DFT results

compound; symmetry; method; calculated band gap Eg [eV]
Ga27As26N; P1; HSE06; 1.07
Ba2PF; R-3m; HSE06; 1.74
TlGa3As4; I-42m; HSE06; 0.60
Li7BiSe2; I4/mmm; HSE06; 1.04
Cs3TaP8; I4/mcm; HSE06; 2.04
Nb6As2S7; Cm; r2SCAN; 0.00
LiNbO3-type ZnGeO3; R3c; r2SCAN; 2.46
La3CNCl2; R3m; r2SCAN+rVV10; 0.36
NiZn15Si16P32; P2; HSE06; 1.47
NaRaBiTe3; Cmcm; HSE06; 1.26
K6LiAl3Ge2O12; P1; HSE06; 4.86
Ti3(BO3)4; R-3; HSE06; 3.75